Simulation summary

| Compound | Space group | System | Functional | Remark | Result |
|---|---|---|---|---|---|
| Ta$_8$Ni | I4/mmm, tetragonal | - | SevenNet-l3i5 (machine-learned potential) | without LO-TO splitting | highest zone-center phonon frequency 154 cm⁻¹ |
| Ti$_3$W$_5$ | C2/m, monoclinic | neutral titanium-on-tungsten antisite (next to 4 Ti and 4 W), 24-atom cell | PBEsol | - | density of states within about 0.4 eV of the Fermi level 1.066 states/eV per atom |
| SbTeCl | P3m1, trigonal | neutral tellurium-on-chlorine antisite, 27-atom cell | r2SCAN+D3(BJ) | - | net spin moment of the cell 1 μB; largest spin moment on one atom 0.305 μB |
| AgSbS | Pnma | (100) surface, 6.2 Å film | LDA | - | ionization potential 4.93 eV |
| CaIr$_2$GaSi (100) | P4/nmm, tetragonal | 6.2 Å film | LDA | doubtful: it includes the strain energy of another functional's geometry | surface energy 1.75 J/m² |
| Rb$_2$InBiBr$_6$ | R3, rhombohedral | - | PBEsol | - | volume 38.8 Å³ per atom |
| La$_6$PtSe$_5$ (010) | C2/m, monoclinic | 12.8 Å film | r2SCAN+SOC | - | work function 2.50 eV |
| TiNbAl$_2$ | P4/mmm, tetragonal | - | HSE06 | - | calculated band gap 0.00 eV |
| Cu$_2$NiPd$_4$ | C2/m, monoclinic | - | MACE-MPA-0 (machine-learned potential) | - | volume 13.9 Å³ per atom |
| β-Bi$_2$Ti$_4$O$_{11}$ | - | indium dopant on a titanium site (site 2 of 2), 1 in 8 | r2SCAN | doubtful: it includes the strain energy of another functional's geometry | substitution energy 7.10 eV |
| Y4AgZn | P4/mmm | - | rev-vdW-DF2 | doubtful: it includes the strain energy of another functional's geometry | formation energy -0.21 eV per atom |
| Sc$_5$Hf$_3$N$_8$ | R$\bar{3}$m, rhombohedral | phosphorus dopant on a nitrogen site (next to 3 Hf and 3 Sc), 1 in 16 | r2SCAN | - | substitution energy 3.72 eV |
| Ti$_2$NiPtGe$_2$ | P$\bar{4}$m2, tetragonal | - | PBEsol | - | shear modulus (Hill average) 75.68 GPa; Young's modulus (Hill average) 196.6 GPa; energy of mixing from TiPtGe and TiNiGe in the F-43m structure 19.86 meV/atom; Poisson's ratio (Hill average) 0.299; longitudinal speed of sound in a polycrystal 5.544 km/s; transverse speed of sound in a polycrystal 2.971 km/s |
| Ga2SiSe | I-42d | (110) surface, 10.0 Å film | r2SCAN+rVV10 | - | ionization potential 5.21 eV |
| La$_2$Ni$_2$SbP | P$\bar{6}$m2, hexagonal | - | OFR2 | - | density of states within about 0.4 eV of the Fermi level 0.572 states/eV per atom |
| Cu5In | Cmmm | (100) surface, 7.6 Å film | r2SCAN | doubtful | density of states within about 0.2 eV of the Fermi level 0.330 states/eV per atom |